First-principles data

Q: What does DD-PBE0 give for an interstitial O₂ molecule in a-GaZnO with Ga:Zn = 5:1 (remark: a learned potential made the glass; not checked against measurements, and a related check on crystals missed)?
A: The standard deviation of the transition level ε(0/-2) over void-adjacent sites is 0.12 eV, the standard deviation of the transition level ε(0/-1) over void-adjacent sites is 0.21 eV and the standard deviation of the transition level ε(-1/-2) over void-adjacent sites is 0.15 eV.